Calculated properties

Crystal; Space group; Case; Functional; Remark; Result
Si-doped Σ9 (221)[11̄0] symmetric tilt grain boundary in bcc W; -; one solute atom per 0.90 nm²; r2SCAN meta-GGA; not checked against measurements; surface segregation energy from a substitutional site in bulk W, solute at its most stable site on either fracture surface (negative if bound) -2.47 eV
Ge(100)-(2×1), with one OH and one H on each dimer, and every OH on the same side of the row; -; reaction O-H* + AlMe2(OiPr) → O-AlMe(OiPr)* + CH4 (first ligand exchange), 1.28 nm² cell; r²SCAN+rVV10; -; Al-O bond length of the newly formed bond in the product 1.70 angstrom
monolayer GeSe (SnS type); -; at +4% biaxial strain, in a form that is relaxed from a start with the two planes slid opposite ways, and the metals close together between the chalcogens, on the polar form's lattice; DFT-LDA; "not checked against measurements; the gap closes, so it's sensitive to the k-mesh"; relative energy E_rel with the polar configuration as reference 146.98 meV per 4-atom cell
bixbyite indium oxide; -; defect pair of a Ga substitutional on In and a Ga substitutional on In, in its lowest form at each charge; HSE06 hybrid DFT; "the supercell may bias an open shell's anisotropy; not checked against measurements"; "ΔEf (q = +1, EF = E_VBM) at a hydrostatic volume change ΔV/V0 = -1.5% -224 meV; ΔEf (q = +1, EF = E_VBM) at a hydrostatic volume change ΔV/V0 = +1.5% 210 meV; change in defect formation energy at -2% biaxial strain in the (001) plane, most favorable orientation, charge state +1, Fermi level at the VBM -366 meV; change in defect formation energy at +2% biaxial strain in the (001) plane, most favorable orientation, charge state +1, Fermi level at the VBM 268 meV; strain-induced shift in formation energy for the lowest-energy defect orientation, uniaxial stress along [110], -1% strain, q = +1, EF = E_VBM -72 meV; strain-induced shift in formation energy for the lowest-energy defect orientation, uniaxial stress along [110], +1% strain, q = +1, EF = E_VBM 38 meV"
5-atom In cluster on bare distorted cubic TaN(100); -; lowest form found, unreacted with the surface; r²SCAN+rVV10; "this method missed its lab check; the slab's magnetism may be an artefact; a soft, vacancy-free slab, unlike the real crystal"; "binding energy per atom relative to isolated adatoms (positive = bound) 0.24 eV; energy to remove one atom from the cluster as an isolated adatom 0.34 eV; binding energy per atom relative to free atoms (positive = bound) 2.71 eV; energy required to break up into separate 3- and 2-atom clusters on the surface 0.23 eV"
ferroelectric orthorhombic hafnium oxide; -; Mg substitutional on Hf, net spin 1 μB at charge -1 and 0 μB at charge -2; HSE06 hybrid DFT; "one charge is never the lowest (negative U); such energies were too low in their lab check"; "Eem^vert (e⁻ capture, initial q = -1) 3.54 eV; Franck-Condon photoionization energy for hole release from charge -1 2.55 eV"
thermal ALD of Mo2N on Mo/N-terminated β-Mo2N(001) from Mo(N(CH3)2)4, then (CH3)3CNH2; -; doses: 10 Pa for 2 s then 100 Pa for 10 s, with 5 s purges; a mean-field microkinetic model on rev-vdW-DF2 (worse than guessing on published processes); "this model missed its lab check; the model lacks some of a nitride's states, so a lack of growth may be false; the model has no sink for the precursor's carbon, so any that stays limits growth; saturation is unsure, as dense layers rebuild the surface; no growth of Mo2N, with solid C favoured; that may be false, as this functional puts deposition too far uphill"; "net Mo growth per cycle at 100 °C 0.00 atoms/nm²; net N growth per cycle at 100 °C 0.00 atoms/nm²; net Mo growth per cycle at 200 °C 0.00 atoms/nm²; net N growth per cycle at 200 °C 0.00 atoms/nm²; net Mo growth per cycle at 300 °C 0.00 atoms/nm²; net N growth per cycle at 300 °C 0.00 atoms/nm²"
amorphous InGaZnO₄ slab bearing 6.9 OH per square nanometer of surface; -; "band of the Zn-O stretch of O bonded to Ga, In and Zn (mixed with the In-O stretch of O bonded to Ga, In and Zn; skeletal bend at Ga bonded to five O; one mode per cell) at the reacting site after the step O-H* + ZnEt2 → O-ZnEt* + C2H6, 1.2 nm² cell"; DFT (PBEsol); "such values missed their lab check in r2SCAN+rVV10; one small patch, and a learned potential made the glass; the product may have lower forms"; harmonic frequency 677 cm-1
gaseous CrO2(OH)(OiPr); -; name: hydroxo(isopropoxo)dioxochromium; r²SCAN-D4//ωB97X-D3(BJ); "not checked against measurements; the double hybrid and the other functionals disagree; the ion is at best metastable"; ionization energy (adiabatic) 9.71 eV
GaN(10-10), with one F on each top Ga and one H on each top N; -; "N atom (in C8H25HfN4; bonded to 2 C and Hf; one of 3 alike) of reacted Hf(NMe2)4 (turned into C8H25HfN4 (with H from the slab, on F)), coverage 1.01 per nm²"; r²SCAN on r²SCAN+rVV10 geometries; other products may be lower; "ground-state partial charge on N from Bader analysis -1.28 e; QTAIM charge of N in the presence of the core hole, including the hole's charge -1.20 e; number of electrons gained by the adsorbate on core-hole formation from Bader analysis, which overestimates the charge transfer 0.11; spread of initial-state N 1s binding-energy shifts over like sites (maximum minus minimum) 0.35 eV"
amorphous phase of In-Ga-Zn-O with 3:1:2 cation stoichiometry; -; "O atom (bonded to 3 In; 3.09 Å from the defect) at an O vacancy holding two H (charge 0; as two H on metals; the missing O was bonded to 2 In, 1 Ga and 1 Zn; nearest metals In at 2.0 Å, In at 2.2 Å, Ga at 2.3 Å, Zn at 2.8 Å and Ga at 3.3 Å)"; LAK on r²SCAN geometries; "such values missed their lab check; a learned potential made the glass; includes a lasting rearrangement of the glass"; ¹⁷O C_Q 3.83 MHz
cubic ordered AlSb₀.₇₅As₀.₂₅; P4̄3m; Ni substitutional on Al, an ordered alloy; r²SCAN+rVV10; -; "closest nickel–arsenic distance, charge state -1 2.37 angstrom; displacement of Ni from the lattice site in charge state -1 0.15 angstrom"
bare Ru(0001) slab; -; Ru atom (bonded to 5 O, and to 2 Ru of the surface) of intact adsorbed Ru(acac)3, coverage 0.63 per nm²; r²SCAN ΔSCF on r²SCAN+rVV10 geometries; "not checked against measurements; partly dissociated, with a bond stretched by over 18%; less sure for a transition metal in a compound"; "core-level Ru 3d5/2 binding-energy shift (relative to Ru bonded to 10 C in gaseous RuCp2, after adding the adsorbate-free surface's work function) -0.10 eV; initial-state part of the Ru 3d5/2 shift (relative to Ru bonded to 10 C in gaseous RuCp2, after adding the adsorbate-free surface's work function) 2.90 eV; final-state (screening) part of the Ru 3d5/2 shift (relative to Ru bonded to 10 C in gaseous RuCp2, after adding the adsorbate-free surface's work function) -3.00 eV"
polar orthorhombic (Pca21) Hf0.5Zr0.5O2 with Li on 6.25% of the cation sites and compensating vacancies on 4.69% of the O sites; -; stress-free, one quasi-random Hf15Zr15Li2O61 cell; DFT (PBEsol); "the polar phase is strongly distorted; linear only in small fields"; "mean static dielectric constant at fixed strain 28.8; κ along the long axis a (static, fixed strain) 21.4; b-axis static k value at fixed strain 27.0; static dielectric constant parallel to the polarization axis c at constant strain 38.0"
TiN; Fm-3m; Os migration by the vacancy mechanism, on N's site, paired with a vacancy of N; optB86b-vdW on r²SCAN geometries; the same calculation in r2SCAN missed its lab check; activation energy of diffusion at a fixed vacancy concentration 2.41 eV
oxidation of the Si-Si bond in the silicon cluster model Si(SiH₃)(OH)₂-SiH₃ by H₂O₂ in aqueous solution; -; 6 further explicit waters, etchant at 1 mol/L, an alternative to the lowest path found, multistep oxidation; ωB97M-V/C-PCM//B3LYP-D4; this method missed its lab check; largest free energy barrier at 25 °C measured from the reactants or any preceding minimum 97.8 kJ mol⁻¹